## ordered Ga0.5Al0.5Sb (space group C2/m, No. 12)
GGA-PBE results
transverse speed of sound in a polycrystal: 2.188 km/s
elastic Debye temperature: 251.7 K

## SnNF (space group F-43m)
WC results
volume: 12.3 Å³ per atom

## weberite-type Y3TaO7 (space group C222_1, No. 20)
GGA-PBEsol results
electron effective mass: 1.11 electron masses

## TiV3O6 (space group R3, No. 146)
PBE+rVV10L results
density of states at the Fermi level: 0.621 states/eV per atom
spin polarisation near the Fermi level: 33.25 %
largest spin moment on one atom: 1.564 μB

## Nb2MoWS8, 2D form
GGA-PBE results
lattice constant a: 3.264 Å
lattice constant b: 11.35 Å
mean distance to the nearest neighbour: 2.439 Å
height between the outermost atoms: 3.162 Å
shortest distance from W to its first shell of neighbours: 2.424 Å
longest distance from W to its first shell of neighbours: 2.428 Å

## Sn3SSe2 (space group Immm, No. 71)
GGA-PBE results
lowest optical phonon at the zone centre (negative if imaginary): -78.35 cm⁻¹

## SiGe15 (space group P3m1)
SevenNet-l3i5 (machine-learned potential) results
volume: 23.6 Å³ per atom

## CdZnP2S6 (space group C2, No. 5)
PBE+D3(BJ) results
remark: doubtful
hole mass (harmonic mean over directions): 0.840 m_e

## GaSe (space group P6_3/mmc, No. 194)
PBE+D3(BJ) results
remark: doubtful
energy relative to the R3m structure: 154.4 meV/atom

## InGaAl2O6 (space group R3, No. 146), -3.6% biaxial strain parallel to (0001)
HSE06@PBE results
calculated band gap: 5.10 eV

## PbMoSe4 (space group P3m1, No. 156)
MS2 results
remark: doubtful: it includes the strain energy of another functional's geometry
formation energy: -0.04 eV per atom

## NbRu3O8 (space group Cmmm, No. 65), uniaxial strain ε = -1.5% along [100]
GGA-PBE results
longest distance from Ru to its first shell of neighbours: 2.043 Å
mean transverse strain: 0.659 %